Calculated properties

crystal, space group, system, method, remark, result
rhombohedral Ir3MnO8, No. 166, -, rev-vdW-DF2, -, N(E) within ~0.4 eV of EF 0.695 states/eV per atom; spin polarisation in the vicinity of the Fermi level 1.39 %; highest spin moment of any atom 2.835 μ_B
trigonal SnCd2Se3, No. 164, -, r²SCAN, -, cell volume per atom 24.4 A^3/atom
cubic ordered Sc3Mg0.5Zn0.5O, No. 225, "(110) biaxial strain, ε = +1.6%", PET-OMat-S (machine-learned potential), -, E_strain 5.400 meV atom⁻¹; average in-plane stress (σxx + σyy)/2 (tensile > 0) 3.021 GPa
monoclinic TeOI2, No. 14, under an applied pressure of 1 GPa, rev-vdW-DF2, -, lattice parameter along the a axis 9.911 angstrom; cell parameter along the b axis 5.821 angstrom; unit-cell parameter c 8.697 angstrom; theoretical density 5.459 g cm⁻³; average distance from each atom to its closest neighbor 2.407 angstrom; mean first-shell distance ⟨R⟩ for the Te site 1.922 angstrom
orthorhombic Pt2W3Ta, No. 65, -, HSE, -, N(E) within ~0.2 eV of EF 0.412 states/eV per atom
rhombohedral SnMgPb2S4, No. 166, -, optB86b-vdW, -, calculated min. direct gap 0.420 eV
hexagonal Ir3CoGe2, No. 187, under an applied pressure of 6 GPa, GGA-PBEsol, -, cell volume per atom 13.3 A^3/atom
trigonal Sn2CuPd2Au, No. 156, -, GAM, -, cell volume per atom 17.7 A^3/atom
trigonal Ga5InPSb5, No. 156, -, GGA-PBEsol, -, formation energy per atom -0.10 eV per atom
orthorhombic Pd3MgNb6, No. 38, -, GGA-PBEsol, -, N(E) within ~0.2 eV of EF 0.793 states/eV per atom; polycrystalline shear modulus in the Voigt-Reuss-Hill approximation 57.21 GPa; aggregate Young's modulus Y (VRH) 154.3 GPa; Hill-averaged Poisson ratio 0.349; polycrystalline P-wave velocity 5.239 km s⁻¹; vt (polycrystal) 2.526 km s⁻¹
trigonal WV3Si2C6, No. 156, "P3m1 ordering, 0% unlike pairs", GGA-PBEsol, "doubtful: the average over energy may be far from the value at the Fermi level itself, and can even change the other way", N(E) within ~0.4 eV of EF 0.527 states/eV per atom
trigonal ordered Mg0.25Cd0.25Zn0.5Te, No. 156, -, PET-OMat-S (machine-learned potential), -, bulk modulus B0 37 GPa
monoclinic BiSr2AsO2Te3, No. 8, -, SevenNet-l3i5 (machine-learned potential), -, formation energy per atom -1.34 eV per atom
NbI5, P-1, at 4 GPa, HSE06+D3(BJ), -, calculated min. direct gap 1.028 eV; directional harmonic mean hole mass ⟨1/mh*⟩⁻¹ 0.404 m_e
rhombohedral Zn3Hg4Se2Te5, No. 160, -, PET-OMat-S (machine-learned potential), without LO-TO splitting, highest optical phonon frequency at Γ 201 cm^-1
C18H12N2Te2, C2, -, HSE06+D3(BJ), doubtful: it includes the strain energy of another functional's geometry, formation energy per atom 0.14 eV per atom
tetragonal Ga3AgFe2, No. 123, -, optPBE-vdW, -, N(E) within ~0.2 eV of EF 0.867 states/eV per atom; spin polarisation in the vicinity of the Fermi level -58.06 %; highest spin moment of any atom 0.462 μ_B
Zr2Ta2Ge3, C2/m, -, r²SCAN, -, formation energy per atom -0.43 eV per atom
monoclinic Yb2CN2Cl2, No. 12, -, GGA-PBEsol, without LO-TO splitting, highest optical phonon frequency at Γ 2077 cm^-1
ZrPo, P63/mmc, +1.5% uniaxial strain along [1-100], GGA-PBEsol, doubtful, average Fermi velocity 3.508 10⁵ m/s
monoclinic PtHf3S4Te4, No. 10, -, rev-vdW-DF2, -, formation energy per atom -0.91 eV per atom
cubic RhCdTe, No. 216, -, HSE, doubtful: it includes the strain energy of another functional's geometry, formation energy per atom -0.34 eV per atom
BS, P-3m1, -, rev-vdW-DF2, -, polycrystalline shear modulus in the Voigt-Reuss-Hill approximation 40.32 GPa; aggregate Young's modulus Y (VRH) 98.16 GPa; elastic stiffness c11 299.6 GPa; elastic stiffness c12 37.94 GPa; elastic stiffness c13 10.26 GPa
tetragonal SnCdNaKS4, No. 82, -, GGA-PBEsol, -, cell volume per atom 26.2 A^3/atom
triclinic C10H14O4Pt, No. 2, "ε_biax = +1% in the (001) plane, all other strains zero", r2SCAN+rVV10, doubtful, electron effective mass m* 2.70 m_e
orthorhombic Ir5Lu2B4, No. 69, -, HSEsol+SOC, -, N(E) within ~0.4 eV of EF 0.205 states/eV per atom
triclinic InAsS3Se, No. 1, -, DD-RSH-CAM, -, calculated bandgap energy 3.20 eV
cubic InCuAu2, No. 225, -, r²SCAN, -, formation energy per atom -0.10 eV per atom
tetragonal AlPt2Ca, No. 123, -, MS-PBEl, doubtful, average Fermi velocity 4.695 10⁵ m/s
tetragonal ordered Ni3Si0.5Ge0.5, No. 123, "under uniaxial strain of +2% in the [100] direction, other dimensions fixed", OFR2, -, E_strain 3.918 meV atom⁻¹; longitudinal stress in uniaxial tension (+) or compression (−) 6.449 GPa
C2H4N2O2, P21/c, at 6 GPa, DD-RSH-CAM, -, calculated bandgap energy 6.49 eV
rhombohedral Pd3C, No. 167, at the lattice parameters of Ni3C, r²SCAN, -, N(E) within ~0.2 eV of EF 0.361 states/eV per atom